Calculated properties

r2SCAN+rVV10 gives TlSrO2Br (P21/m) an EFG Vzz (Br) of 12.1 ×10²¹ V/m², an EFG asymmetry parameter η at the Br site of 0.08, a magnitude of the Br quadrupole coupling constant of 90.3 MHz and a highest Br NQR frequency of 45.2 MHz.
DFT (r2SCAN) gives tetragonal HfZrPd₂Ag₂In₂ (P-4m2) an EFG Vzz (Hf) of 2.57 ×10²¹ V/m², an EFG asymmetry parameter η at the Hf site of 0.00, a magnitude of the Hf quadrupole coupling constant of 209 MHz, a highest Hf NQR frequency of 44.9 MHz, an EFG Vzz (Zr) of 0.10 ×10²¹ V/m² and an EFG asymmetry parameter η at the Zr site of 0.00.
r2SCAN+rVV10 predicts that monoclinic RbNaSrCl₄ (P2₁/m) has an EFG Vzz (Rb) of -3.77 ×10²¹ V/m², an EFG asymmetry parameter η at the Rb site of 0.04, a magnitude of the Rb quadrupole coupling constant of 12.2 MHz, a highest Rb NQR frequency of 6.09 MHz, an EFG Vzz (Na) of -1.10 ×10²¹ V/m² and an EFG asymmetry parameter η at the Na site of 0.33.
r2SCAN+rVV10 gives trigonal Ta₂NiS₄ (P-3m1) an EFG Vzz (Ni) of 2.51 ×10²¹ V/m², an EFG asymmetry parameter η at the Ni site of 0.39, a magnitude of the Ni quadrupole coupling constant of 9.81 MHz, a highest Ni NQR frequency of 5.03 MHz, an EFG Vzz (Ta) of -3.51 ×10²¹ V/m² and an EFG asymmetry parameter η at the Ta site of 0.53.
DFT (r2SCAN) gives hexagonal Cs₃NaOs₂O₉ (P6₃/mmc) an EFG Vzz (Na) of 0.37 ×10²¹ V/m², an EFG asymmetry parameter η at the Na site of 0.02, a magnitude of the Na quadrupole coupling constant of 0.935 MHz and a highest Na NQR frequency of 0.468 MHz.
r2SCAN+rVV10 predicts that monoclinic C₁₂H₈CoN₁₀ (C2/m) has an EFG Vzz (Co) of 12.8 ×10²¹ V/m², an EFG asymmetry parameter η at the Co site of 0.07, a magnitude of the Co quadrupole coupling constant of 130 MHz and a highest Co NQR frequency of 27.8 MHz.
DFT (r2SCAN) predicts that trigonal Y₃Ga₅SnO₁₄ (P321) has an EFG Vzz (Y) of 6.64 ×10²¹ V/m², an EFG asymmetry parameter η at the Y site of 0.94, an EFG Vzz (Sn) of -5.13 ×10²¹ V/m² and an EFG asymmetry parameter η at the Sn site of 0.00.
DFT (r2SCAN) gives monoclinic In₂Ga₃Bi (C2/m) an EFG Vzz (Bi) of 17.2 ×10²¹ V/m², an EFG asymmetry parameter η at the Bi site of 0.11, a magnitude of the Bi quadrupole coupling constant of 175 MHz and a highest Bi NQR frequency of 29.2 MHz.